## bare Ta(110), ordered monolayer of the thiol C6H5F9S (R-SH → RS* + ½ H2, R = 1H,1H,2H,2H-perfluorohexyl), 3.72 molecules per nm², 2 per cell
rev-vdW-DF2 results
remark: not checked against measurements
ΔE_rxn per molecule (vs uncoated surface + gas, negative if favourable): -3.18 eV
grafting energy per unit area from the vapour onto the ungrafted surface (negative = favourable): -11.9 eV/nm²
work function of the bare surface: 4.99 eV

## amorphous In-Ga-Zn-O (In:Ga:Zn = 1:1:2), Zn atom (bonded to 4 O; 3.30 Å from the defect) at an O vacancy (charge 0; the missing O was bonded to 1 Ga and 2 Zn; nearest metals Zn at 1.6 Å, Ga at 1.6 Å, Zn at 2.1 Å, Zn at 3.3 Å and Ga at 3.3 Å)
r²SCAN results
remark: such values missed their lab check; a learned potential made the glass; includes a lasting rearrangement of the glass
zinc-67 quadrupolar coupling C_Q: 21.2 MHz
asymmetry parameter η of the electric field gradient tensor: 0.17

## thermal ALD of iridium films on Ir(100) from [Ir(acac)3] with consecutive O3 and H2 exposures, doses: 10 Pa for 2 s then 100 Pa for 10 s then 100 Pa for 10 s, with 5 s purges, acac: acetylacetonate
a mean-field microkinetic model on RPBE//rev-vdW-DF2 (worse than guessing on published processes) results
remark: this model missed its lab check; the model has no sink for the precursor's carbon, so any that stays limits growth; saturation is unsure, as dense layers rebuild the surface; etching; that may be false, as this functional puts deposition too far uphill; etching may be this functional's error
net Ir deposition per ALD cycle at 100 °C: -1500 atoms/nm²
net Ir deposition per ALD cycle at 200 °C: -1.5e+07 atoms/nm²
net Ir deposition per ALD cycle at 300 °C: -1.2e+07 atoms/nm²
net Ir deposition per ALD cycle at 400 °C: -1e+07 atoms/nm²

## GaN(10-10), with one NH2 on each top Ga and one H on each top N, band of the antisymmetric N-H stretch of weakly hydrogen-bonded NH2 bonded to Ga (4 modes per cell) at the reacting site before the step N-H* + HfCl4 → N-HfCl3* + HCl, 1.0 nm² cell
rev-vdW-DF2 results
average length of the stretching bonds: 1.026 angstrom

## oxygen vacancy near the SiO2/Si(111) interface, 2.2 Å into the amorphous SiO2 from interface 2, at a site bonded to 2 Si
r²SCAN results
remark: one site in one model; one charge is only metastable; its rebonding leaves an atom further out short of a bond; the same calculation in HSE06 missed its lab check
energy of the +2/0 charge transition level above the valence-band maximum of silicon: -0.52 eV

## gas-phase dissociative ionization e⁻ + Y(NH2)(NMe2)2 → Y(NMe2)2⁺ + NH2 + 2 e⁻
B2GP-PLYP-D3(BJ)//ωB97X-D3(BJ) results
remark: not checked against measurements
0 K thermochemical threshold energy: 9.28 eV

## ZnSe (F-43m) with Li on 3.12% of the Zn sites (6.9×10²⁰ cm⁻³), periodic array of neutral dopants, at the undoped r2SCAN lattice, no spin-orbit coupling
HSE06 on r2SCAN geometries results
remark: not checked against measurements
EV(doped) − EV(undoped) with the host cores aligned: 0.071 eV
band-unfolding weight of the VBM state: 98 %
fraction of the valence band edge state on lithium: 0.4 %
dopant-induced CB edge shift (host-core reference): 0.106 eV
band-unfolding weight of the CBM state: 97 %
CBM weight on Li: 0.3 %

## rock-salt MgO, Al–B defect pair (Al_Mg–B_Mg), charge +1, Cs symmetry, atom: the defect's Al, with 6 O as neighbours
r²SCAN results
Einstein frequency along the stiffest axis (all other atoms fixed): 419 cm⁻¹
Einstein-oscillator wavenumber ν̃_E for one atom vibrating along its second-stiffest axis in an otherwise rigid lattice: 410 cm⁻¹
ν̃_E (softest axis, all other atoms fixed): 368 cm⁻¹

## F-terminated Si(100)-(2×1) (one F per dimer atom), etch step (*Si)2(*SiF)SiF → the surface without it + SiF2(g) (SiF2 leaving, with its neighbour's F; biaxially strained by +2%), 1.23 nm² cell
rev-vdW-DF2//r2SCAN+rVV10 results
remark: r2SCAN+rVV10 missed its lab check on desorption; for the first to leave a perfect terrace
reaction energy to separated products: 4.62 eV
energy required to desorb the volatile reaction product: 0.37 eV

## Ti(CH3)Cl3* + AlH3* -> Ti(CH3)Cl2* + AlH3Cl* on Al-terminated Al3Ti (110)
harmonic transition-state theory on RPBE//rev-vdW-DF2 results
common logarithm of the rate constant of the forward reaction in s⁻¹ per site, at 200 °C and unit coverages: 4.3
common logarithm of the rate constant of the forward reaction in s⁻¹ per site, at 300 °C and unit coverages: 5.8
common logarithm of the rate constant of the forward reaction in s⁻¹ per site, at 400 °C and unit coverages: 6.9
base-10 logarithm of the per-site reverse rate constant in s⁻¹ at 300 °C and unit coverages: 6.1

## polar orthorhombic (Pca21) Hf0.75Zr0.25O2 with Ga on 12.5% of the cation sites and compensating vacancies on 3.12% of the O sites, stress-free, one quasi-random Hf21Zr7Ga4O62 cell, single domain, axis 1 the long one and 3 along the polarization as counted from fluorite
r²SCAN results
remark: not checked against measurements; the polar phase is strongly distorted
d33 piezoelectric coefficient: -1.9 pm/V
d31 piezoelectric coefficient: -4.4 pm/V
d32 piezoelectric coefficient: -1.8 pm/V
d15 piezoelectric coefficient: -3.7 pm/V
d24 piezoelectric coefficient: 7.8 pm/V
clamped-film piezoelectric coefficient d33,f along c: -3.52 pm/V

## bare a-InGaZnO4, N atom (in C4H12HfN2; bonded to 2 C and Hf, and to Zn of the surface) of the adsorbed product of the step Hf(NMe2)3* → Hf(NMe2)2* + NMe2* (earlier: Hf(NMe2)4 dissociates at its bond to NMe2), coverage 0.86 per nm²
r2SCAN ΔSCF on r2SCAN+rVV10 geometries results
remark: not checked against measurements; one small patch, and a learned potential made the glass; the product may have lower forms
N 1s binding energy shift relative to N bonded to 2 C and one Hf in gas-phase TDMAH: 1.07 eV
initial-state contribution to the N 1s core-level shift relative to N bonded to 2 C and Hf in gas-phase Hf(NMe2)4: 2.05 eV
final-state contribution to the N 1s binding energy shift relative to N bonded to 2 C and Hf in gas-phase Hf(NMe2)4: -0.98 eV

## freestanding ZnO thin film with (0001) orientation and 6 cation layers derived from the wurtzite structure (P63mc), 2×2 cell, with 4 × (NH2⁻ added on the positive face and H⁺ added on the negative face) per 36 Å² cell
r2SCAN+rVV10 results
remark: not checked against measurements; includes the effect of the field from its faces' net charge
excess stress per surface in the direction of the 6.46 Å cell edge (positive values tensile): 0.91 N/m
excess in-plane normal force per unit width per face perpendicular to the 6.46 Å cell edge (positive in tension): 1.02 N/m
magnitude of the excess shear stress per face along the 6.46 Å cell edge: 0.01 N/m

## gas-phase protolysis Nb((CH3)3CN)(N(CH3)2)3 + N2H4 → Nb((CH3)3CN)(N(CH3)2)2(NH2NH) + HN(CH3)2
transition-state theory with Eckart tunneling on ωB97M-V//ωB97X-D3(BJ) results
remark: this method missed its lab check on rates
common logarithm of the high-pressure limiting rate coefficient in cm³ molecule⁻¹ s⁻¹ at 100 °C: -17.1
common logarithm of the high-pressure limiting rate coefficient in cm³ molecule⁻¹ s⁻¹ at 200 °C: -16.7
common logarithm of the high-pressure limiting rate coefficient in cm³ molecule⁻¹ s⁻¹ at 300 °C: -16.5
common logarithm of the high-pressure limiting rate coefficient in cm³ molecule⁻¹ s⁻¹ at 400 °C: -16.2

## O vacancy with 2 N in place of 2 O beside it near the interface of monoclinic HfO2(001) on amorphous SiO2, 0.2 Å into the monoclinic HfO2 from interface 1
HISS results
remark: one site in one model; involves a charge at which two N have bonded as N2 or its anion; the defect moves or rebonds away from this site; includes a wider rearrangement of the stack; its depth differs with its charge; the same calculation in HSE06 missed its lab check
trap level Et(+6/+2) above EV of monoclinic HfO2: 2.86 eV

## the reaction Sc(Me-amd)Cp2* → Sc(cyclo[CCHCHCHCH])(Me-amd)(Cp)* + H* on Al/Sc-terminated Al3Sc(111) precovered with 2.5 CH3CH(CH2)CH3 per nm², 2.03 nm² cell, Me-amd: N,N'-dimethylacetamidinate
rev-vdW-DF2 results
transition-state C–H bond length for the bond being broken: 1.67 angstrom
modulus of the imaginary harmonic frequency of the transition structure on a rigid slab: 639 cm⁻¹
net QTAIM charge on the adsorbate in the transition state: -1.09 e
ZPE difference between transition state and initial state: -0.24 eV